Computed values

| Crystal | Case | Method | Remark | Result |
|---|---|---|---|---|
| reaction Ru(hfac)2(CO)2* → Ru(hfac)(CO)2* + hfac* on Ru(0001) precovered with 23.9 B per nm² | 1.59 nm² cell, hfac: hexafluoroacetylacetonate | harmonic transition-state theory on r2SCAN+rVV10//rev-vdW-DF2 | the same calculation in rev-vdW-DF2 missed its lab check on clean surfaces' barriers; the surface itself rearranges; the search may have missed a lower arrangement of the layer; only an estimate, as no saddle converged; may be too fast, as any rise to the separated fragments isn't counted | log10 of the forward rate coefficient in s⁻¹ at 200 °C 2.1; log10 of the forward rate coefficient in s⁻¹ at 300 °C 4.2; log10 of the forward rate coefficient in s⁻¹ at 400 °C 5.7; log10 of the reaction probability per incident gas molecule at 300 °C -4.3 |
| CH2(ads) → CH(ads) + H(ads) on the Rh(100) surface | - | harmonic transition-state theory on RPBE//rev-vdW-DF2 | - | log10 of the forward rate coefficient in s⁻¹ at 200 °C 13.0; log10 of the forward rate coefficient in s⁻¹ at 300 °C 13.1; log10 of the forward rate coefficient in s⁻¹ at 400 °C 13.1; base-10 logarithm of the per-site reverse rate constant in s⁻¹ at 300 °C and unit coverages 6.1 |
| the reaction Ir(C2H4)2(acac)* → Ir(C2H4)2* + acac* on Ir(111) precovered with 5.6 NH per nm² | 1.61 nm² cell, acac: acetylacetonate | harmonic transition-state theory on RPBE//rev-vdW-DF2 | the layer has a lower arrangement that the search missed; the search may have missed a lower arrangement of the layer; may be too fast, as any rise to the separated fragments isn't counted; the reactant is unbound in this method, so this means little | log10 of the forward rate coefficient in s⁻¹ at 200 °C 10.5; log10 of the forward rate coefficient in s⁻¹ at 300 °C 11.1; log10 of the forward rate coefficient in s⁻¹ at 400 °C 11.4 |
| reaction chd* → cyclo[CH2CHCHCHCHCH]* + H* on Mo(110) precovered with 10.7 O per nm² | 1.12 nm² cell, chd: 1,3-cyclohexadiene | harmonic transition-state theory on r2SCAN+rVV10//rev-vdW-DF2 | the same calculation in rev-vdW-DF2 missed its lab check on clean surfaces' barriers; the layer rearranges into a higher form than its reference, and a lower one may exist; the layer has a lower arrangement that the search missed; may be too fast, as any rise to the separated fragments isn't counted | log10 of the forward rate coefficient in s⁻¹ at 200 °C 10.1; log10 of the forward rate coefficient in s⁻¹ at 300 °C 10.6; log10 of the forward rate coefficient in s⁻¹ at 400 °C 10.9 |